Simulation summary

Compound; Symmetry; Theory; Result
LaNCl3; #2; r2SCAN+rVV10; "m*_h,a 13 m0; effective mass of holes at 15° to the b-axis 15 m0"
SrLa2Se4; #62; r2SCAN+rVV10; "m*_h,a 0.62 m0; effective hole mass parallel to b 1.8 m0; c-axis hole mass m_h,c 2.0 m0"
Gd3CoAlS7; P63; r2SCAN; "hole effective mass in the ab plane 3.6 m0; c-axis hole mass m_h,c 2.1 m0"
SrThN2; R-3m; r2SCAN; "hole effective mass in the ab plane 0.83 m0; c-axis hole mass m_h,c 1.2 m0"
Na3Ac2NpTe6; #12; r2SCAN+rVV10; "hole effective mass at 6° from the normal to the ab plane 1.4 m0; effective hole mass parallel to b 5.3 m0; valence-band hole effective mass at an angle of 6° to a 9.6 m0"
Li2NiZrO4; #119; r2SCAN+U; "hole effective mass in the ab plane 1.1 m0; c-axis hole mass m_h,c 4.5 m0"
Ruddlesden–Popper Sr3Ti2O7; -; r2SCAN; "hole effective mass in the ab plane 3.0 m0; c-axis hole mass m_h,c 1.5 m0"
LiLaTe2; #59; r2SCAN+rVV10; "effective hole mass parallel to b 0.67 m0; c-axis hole mass m_h,c 0.74 m0; m*_h,a 1.1 m0"